Computed values

| formula | system | theory | remark | core-level In 3d5/2 binding-energy shift (relative to the substrate's own line) [eV] | initial-state part of the In 3d5/2 shift (relative to the substrate's own line) [eV] | final-state (screening) part of the In 3d5/2 shift (relative to the substrate's own line) [eV] |
|---|---|---|---|---|---|---|
| surface-hydroxylated bixbyite-structured In2O3(111) bearing 3.4 bridge-bonded OH per nm² | surface In atom (bonded to 5 O, and to O of the adsorbate; 1.4 Å below the adsorbate-free surface's top heavy atom) beside reacted acetylacetone (enol) (split into C5H7O2 (on In) and H (on O)), θ = 0.56 nm⁻² | r2SCAN ΔSCF on r2SCAN+rVV10 geometries | other products may be lower | 0.12 | 0.05 | 0.07 |